Simulation summary

IrSi (Pnma), Ga on Ir's site, rich limits set by the pure elements or spontaneous vacancies, ignoring other compounds by RPBE on r2SCAN geometries (remark: not checked against measurements) → solution energy (Ir-rich, Ga from bulk Ga) 1.10 eV, solution energy (Si-rich, Ga from bulk Ga) -0.23 eV
P in place of Si at the coincident-lattice interface between the Si-terminated (111) face of NiSi2 and the O-terminated (0001) face of α-quartz SiO2, substituting for Si 2.0 Å from the interface plane, one solute atom per 0.88 nm², matched at 7:4 surface cells, rotated by 19.1°, SiO2 strained by 2.4% and 2.4% by r2SCAN (remark: not checked against measurements; an idealized interface, with no sites tried inside the SiO2; the partner has distorted) → segregation energy from a substitutional site in bulk NiSi2 (negative if bound) -0.80 eV
HfZrO4 (Pc), Mn on Hf's site, polar orthorhombic phase, Hf and Zr in alternate (001) planes, charge -1, spin 2, about C1 symmetry, nucleus: O with 1 Hf at 2.04 Å and 2 Zr at 2.04 to 2.14 Å, 2.71 Å from the atom with the most spin by r2SCAN on HSE06 geometries (remark: in a test radical the isotropic part was over 25% off the all-electron value) → isotropic ¹⁷O hyperfine coupling a -3.31 MHz, axial ¹⁷O hyperfine coupling b (A∥ = a + 2b) -0.96 MHz
OH-terminated amorphous InGaZnO4 (6.9 OH nm⁻²), band of the bend of OH bonded to Ga and In (the lower in wavenumber of 2 such; one mode per cell) at the reacting site before the step O-AlCl2* + H2O → O-AlCl(OH)* + HCl (earlier: AlCl3 monomer binds at O-H and loses Cl as HCl), slab model with a cell area of 1.2 nm² by r2SCAN+rVV10 (remark: one small patch, and a learned potential made the glass) → share of the named motion in the band 74 %
m-hafnia, W interstitial defect, μ_tot(q = +4) = 0 μB, μ_tot(q = +3) = 1 μB by r2SCAN (remark: the spin is unsure; a lower electronic state was found; the host also self-traps holes; such values missed their lab check) → emission width at 0 K (hole capture at charge +3) 0.48 eV
germanium vacancy (V_Ge) near the interface of SiO2 with (110)-oriented Si0.75Ge0.25 biaxially strained to match silicon, 6.5 angstroms inside the Si0.75Ge0.25 from interface 2, at a site with 1 Ge and 3 Si bonds by TASK (remark: one site in one model; includes a wider rearrangement of the stack; the same calculation in HSE06 missed its lab check) → effective correlation energy U (charge -1) 0.28 eV
amorphous In-Ga-Zn oxide (In:Ga:Zn = 4:1:1), In atom (bonded to 5 O; 2.96 Å from the defect) at interstitial H (charge -1; as H on metal; nearest metals Zn at 1.6 Å, In at 2.4 Å, Ga at 2.9 Å, In at 3.0 Å and In at 3.0 Å) by r2SCAN (remark: such values missed their lab check, which had only other elements; a learned potential made the glass; usually not the lowest form at this charge) → quadrupole coupling C_Q of ¹¹⁵In 177 MHz, field-gradient asymmetry η 0.65
GaN (P63mc) with Hf on 2.78% of the Ga sites (1.2×10²¹ cm⁻³), periodic array of neutral dopants, at the undoped r2SCAN lattice by r2SCAN (remark: the same calculation in HSE06 missed its lab check) → change from spin-orbit coupling in the optical effective mass (undoped host with as many electrons in rigid bands) 0.0 %
an O vacancy near the interface of amorphous Al2O3 on β-Ga2O3(-201), 5.0 Å into the amorphous Al2O3 from interface 1, at a site bonded to 3 Al, Fermi level at the VBM of β-Ga2O3, against O2 molecules by HISS (remark: one site in one model; not checked against measurements) → formation energy (charge +1) 1.86 eV, formation energy (charge 0) 6.67 eV
sublimation Ga2(C5H10N)2(Me)4(s) → Ga2(C5H10N)2(Me)4(g) (C5H10N has SMILES [NH-]C1CCCC1), molecular crystal, space group P21, hypothetical packing copied from the Al analogue by rev-vdW-DF2 (remark: this method missed its lab check on differences between like compounds; this functional's sublimation energies depend on the pseudopotentials) → static sublimation energy (no vibrations) 122.0 kJ/mol, sublimation enthalpy at 298 K 118.1 kJ/mol, energy to separate the crystal into unrelaxed molecules 127.0 kJ/mol, energy change of a free molecule on relaxing from its shape in the crystal -5.0 kJ/mol
homogeneous gas reaction in which IrCl3 and Al(C2H5)3 swap ligands to yield Ir(C2H5)Cl2 and Al(C2H5)2Cl by PW6B95-D3(BJ)//ωB97X-D3(BJ) (remark: not checked against measurements; a species has a lower, rearranged form; strong spin-orbit coupling is left out) → reaction enthalpy at 298 K -186.5 kJ/mol
a-InZnO (In:Zn = 1:2), O atom (bonded to 1 In and 3 Zn; 3.64 Å from the defect) at interstitial H (charge -1; as a hydroxyl; nearest metals Zn at 2.3 Å, In at 2.4 Å, Zn at 2.5 Å, Zn at 2.6 Å and In at 3.1 Å) by LAK on r2SCAN geometries (remark: such values missed their lab check; a learned potential made the glass; it may ionize in a larger cell; metals trap two of the electrons, and in HSE06 such forms are almost never as stable as charge +1; includes a lasting rearrangement of the glass) → quadrupole coupling C_Q of ¹⁷O -1.46 MHz
otherwise clean GaAs(110) under +1.5% in-plane strain, reaction H* + H* → H2(g) (recombinative desorption) at two bonded surface atoms (Ga-H and As-H), 1.39 nm² simulation cell by transition-state theory on ωB97M-V//r2SCAN+rVV10 (remark: r2SCAN+rVV10 missed its lab check on barriers; a higher saddle may lie on the way) → log10 of the rate constant of crossing the barrier in s⁻¹ (400 °C) 1.2, log10 of the rate constant of crossing the barrier in s⁻¹ (550 °C) 3.4, log10 of the rate constant of crossing the barrier in s⁻¹ (700 °C) 4.9
clean Al(111), reaction BH3 → BH2* + H* (dissociative adsorption), 1.10 nm² simulation cell by transition-state theory on RPBE//r2SCAN+rVV10 (remark: r2SCAN+rVV10 missed its lab check on barriers) → log10 of the rate constant of crossing the barrier in s⁻¹ (from the adsorbed state, 100 °C) -1.5, log10 of the rate constant of crossing the barrier in s⁻¹ (from the adsorbed state, 200 °C) 1.6, log10 of the rate constant of crossing the barrier in s⁻¹ (from the adsorbed state, 300 °C) 3.7, log10 of the rate constant of crossing the barrier in s⁻¹ (from the adsorbed state, 400 °C) 5.2
β-gallium(III) oxide, substitutional Ge impurity at the Ga site complexed with a substitutional N impurity at the O site, +1 charge state, total spin 1/2, 4-coordinate Ga site (average Ga–O distance 1.84 Å) and 3-coordinate O site (average O–Ga distance 1.87 Å), approximate point group C1 by r2SCAN on HSE06 geometries → net spin on all the Ga atoms -0.02 electrons, net spin on all the Ge atoms 0.00 electrons, net spin on all the N atoms 0.84 electrons, net spin on all the O atoms 0.18 electrons
4H-silicon carbide (P6_3mc), substitutional Sc impurity at the Si site complexed with a Si vacancy defect, hexagonal and quasi-cubic Si sites, net spin 2 μB at charge -1 and 3 μB at charge -2, metastable configuration at charge -1 by r2SCAN (remark: the same atoms are lower as another defect; may be a broken-symmetry spin state; the spin is unsure; the pair isn't bound at some charges; this method missed its lab check) → transition level above valence band (-1/-2) 1.28 eV, transition level below conduction band (-1/-2) 1.32 eV
hydrogenated amorphous carbon (a-C:H) with 36% H (modelled as C96H54), reaction C=C + NH3 → C(NH2)-CH of one molecule with one C=C bond, at one 1.36 Å bond picked for a low transition state, with the attacked C bonded to 3 C, and the double bond's other C to 3 C at angles of 117° and 124° to the bond by PBE0-D3(BJ) on r2SCAN+rVV10 geometries (remark: barely checked against measurements; the glass is a bond-switching model; probably about 0.2 eV too low, to judge by coupled cluster on molecules) → transition-state energy (relative to the free gas and the empty glass) 1.71 eV, activation barrier (from the molecule's lowest state beside the bond) 1.14 eV
zinc(II) oxide, substitutional N impurity at the O site complexed with a substitutional Na impurity at the Zn site, charge +2, spin 1, about C1 symmetry, nucleus: Zn with 3 O at 1.93 Å and 1 N at 2.08 Å, 2.08 Å from the atom with the most spin by r2SCAN on HSE06 geometries → quadrupole coupling eQVzz/h of ⁶⁷Zn 30.8 MHz, net spin on the atom (in its Voronoi cell) 0.056 electrons
α-cristobalite SiO2(101) with single silanols (one OH per surface Si) at 4.9 per nm², reaction O-VCl3* + H2O + H2O → O-VCl2(OH)* + HCl + H2O (co-reactant's ligand exchange; following O-H* + VCl4 → O-VCl3* + HCl; the grafted V is bonded to one O and one OH of the surface), 1.63 nm² simulation cell by r2SCAN+rVV10 (remark: not checked against measurements) → co-adsorption energy of both molecules before reaction (negative if bound) -1.62 eV, reaction energy (from the separated reactants to the separated products) 0.04 eV, reaction energy (from the separated reactants to the adsorbed products, before desorption) -0.76 eV, desorption energy of both gaseous products 0.80 eV
monolayer of MoS2, then modified (added H: 1.4 per nm²), recoil ejection of H from the surface, kick along the outward normal to the H atom, which has 1 H-S bond to the surface and is outermost, 1.40 nm² cell at 0 K by HSE06 on r2SCAN geometries (remark: not checked against measurements) → frozen-atom removal energy (to take neutral H far away with every atom frozen) 1.09 eV
gas-phase reaction SiH2Cl2 + CH3CH2OH → SiHCl2OCH2CH3 + H2 by ωB97M-V//ωB97X-D3(BJ) → reaction enthalpy at 298 K -111.3 kJ/mol, Gibbs energy of reaction at 100 °C and 1 bar -93.6 kJ/mol, Gibbs energy of reaction at 200 °C and 1 bar -88.5 kJ/mol, Gibbs energy of reaction at 300 °C and 1 bar -83.6 kJ/mol, Gibbs energy of reaction at 400 °C and 1 bar -78.9 kJ/mol
freestanding (110)-oriented rutile TiO2 (P42/mnm) film 6 cation layers thick, 2×1 cell with bare faces: 2 Dy substituted for Ti, 1 V_O, 38 Å² cell, dopant layer = 2nd cation layer from the surface by PBEsol on r2SCAN+rVV10 geometries (remark: not checked against measurements) → solution energy (taking up bixbyite Dy2O3 and giving off rutile TiO2) 0.432 eV per Dy, change on doping in the vacuum-level step (face near the dopants minus far face) 0.31 eV
molybdenum phosphide (P-6m2), B at a vacancy trap on the P sublattice, vacancy creation plus B insertion beside 6 Mo, B2H6 dissociating to supply B and give off H2, removed P at the pure element's chemical potential by RPBE on rescaled r2SCAN geometries (remark: not checked against measurements) → solution energy (without zero-point energy) 1.17 eV, solution energy (with zero-point energy from r2SCAN) 0.82 eV
homogeneous gas reaction in which TaHI4 and BH3 swap ligands to yield TaH2I3 and BH2I by collision-limit rate theory on PBE0-D3(BJ)//ωB97X-D3(BJ) (remark: not checked against measurements; no saddle was found, and the real rate may be far lower; the pair may be trapped as a complex) → log10 of an upper bound on the rate constant in cm³ molecule⁻¹ s⁻¹ (100 °C, high-pressure limit) -16.6, log10 of an upper bound on the rate constant in cm³ molecule⁻¹ s⁻¹ (200 °C, high-pressure limit) -14.8, log10 of an upper bound on the rate constant in cm³ molecule⁻¹ s⁻¹ (300 °C, high-pressure limit) -13.5, log10 of an upper bound on the rate constant in cm³ molecule⁻¹ s⁻¹ (400 °C, high-pressure limit) -12.6
amorphous HfF4, ligand transfer F* + Sn(acac)2 → acac* + SnF(acac), which hands acac to a top Hf atom (originally bonded to 6 F), 1.39 nm² cell by rev-vdW-DF2//r2SCAN+rVV10 (remark: not checked against measurements; one site of one small amorphous model) → reaction energy (from the separated reactants to the separated products) -1.05 eV
[Ge(C3H4O3)(OH)3]- in aqueous media, trigonal bipyramidal, singlet, ligand bound by 1 alcohol O and 1 carboxyl O; ligand, in any protonation state: L-lactate by ωB97M-V/SMD//B3LYP-D4 with no outer waters → intrinsic atomic orbital charge on Ge 1.71 e, intrinsic atomic orbital charge on the L-lactate ligand -1.19 e, mean intrinsic atomic orbital charge per hydroxide ligand -0.51 e, intrinsic atomic orbital charge on the most positive H 0.404 e
aluminum nitride (P6_3mc), C substituting for N at a c-type threading screw dislocation (TSD), pure screw, b = [0001] along its own line, minimum-energy core found, single defect in a cell 10.0 Å long along the line by r2SCAN → distance from C to its nearest atom (at the core, charge -1) 2.11 Å, Löwdin charge of C (at the core, charge -1) -0.97 e, distance of its best site from the core's centre (charge -1) 1.9 Å, excess Voronoi volume of its best site in the clean core (charge -1) 24.5 %
Pca2₁ Hf0.5Zr0.5O2 with 12.5% Ce on the cation sites, in-plane lattice fixed to the polar phase's (111) plane at -2% biaxial strain, most stable orientation of this phase, one Hf14Zr14Ce4O64 special quasirandom structure by r2SCAN+rVV10 → effective coordination number of O 3.4, mean bond length of O 2.140 Å
a single Ta adatom at an A step (with a square microfacet) of Ir(111) by r2SCAN+rVV10 (remark: this method missed its lab check on metal adatoms) → adsorption energy at the step's foot, from the free atom (negative if bound) -10.056 eV
Si-doped GaAlAs2 (P-4m2, 1.4×10²¹ cm⁻³, 12.5% of Al sites substituted), chemically ordered alloy, periodic neutral impurities, r2SCAN lattice of the undoped host, spin-orbit coupling neglected by HSE06 on r2SCAN geometries (remark: not checked against measurements; the sampled k-points may miss some valleys) → Fermi level above the conduction band edge 0.457 eV
an N vacancy near the interface of SiO2 on GaN(1-100), 1.7 Å into the GaN from interface 1, at a site bonded to 4 Ga by HSE06 (remark: one site in one model; the defect moves or rebonds away from this site; includes a wider rearrangement of the stack; this method missed its lab check) → effective correlation energy U (charge 0) -0.97 eV
indium(III) phosphide (F-43m), PKA on the In sublattice, 144-atom simulation box at 0 K, individual trajectory at recoil energy 14.3 eV, 4 bonded P neighbours, impulse along [0.34 0.92 -1] at 49° to the direction towards one of them, In atom 4.0 Å forward along the recoil axis and 1.0 Å off it by PBEsol on r2SCAN geometries (remark: not checked against measurements) → potential energy over the perfect crystal's (at the trajectory's highest frame) 9.86 eV